First-principles data

formula & symmetry & case & method & result \\
\hline
Sn2O4Se & P-3m1 & - & r²SCAN+rVV10 & ρ 5.56 g/cm^3; energy above the convex hull of competing phases 379 meV/atom; E_coh per atom 4.30 eV/atom; DOS at the Fermi level 0.16 per eV per atom \\
chromium iridium molybdenum oxide Cr3Ir4MoO20 & No. 1 & (001) surface plane & r²SCAN & E_surf 0.9 J/m^2 \\
Ba3O2(O2) & No. 58 & - & r²SCAN & ρ 5.78 g/cm^3; energy above the convex hull of competing phases 14 meV/atom; E_coh per atom 4.95 eV/atom \\
intermetallic Hf3Ta3Bi2(12-32) slab & No. 155 & - & r²SCAN & E_surf 1.3 J/m^2 \\